Calculated properties

tetragonal Ga4InSb5 (I-4), mercury-for-gallium substitution (Hg_Ga), 1 in 12
functional: r²SCAN
substitution energy E_sub: 1.04 eV

BiAlTe3 (P21/m), (001) surface, 21.4 Å film
functional: HISS+SOC
ionization energy: 4.54 eV

monoclinic HgCuO2 (C2/m)
functional: HSE12
magnetization M: 0.25 μB per atom

(11-20) hexagonal Sc4C2SbTe surface (P-6m2), 3.4 Å film
functional: HSE06
remark: doubtful: it includes the strain energy of another functional's geometry
surface energy: 0.85 J/m2

tetragonal In5Co (I4/mcm), copper-for-cobalt substitution (Cu_Co), 1 in 4
functional: r²SCAN
average DOS within approximately ±0.4 eV of the Fermi level: 0.439 states/eV per atom

cubic Zn2AgPd (Fm-3m), platinum-for-palladium substitution (Pt_Pd), 1 in 8
functional: PET-MAD-S 1.6 (machine-learned potential)
substitution energy E_sub: -0.17 eV

(1 1 0) tetragonal Sn3AsTe2 surface (I4/mmm), 12.1 Å film
functional: r²SCAN-L
remark: doubtful
average DOS within approximately ±0.2 eV of the Fermi level: 0.443 states/eV per atom

SrRuRhP2 (I-4m2), (100) surface, 7.9 Å film
functional: HSE06
calculated energy band gap: 0.00 eV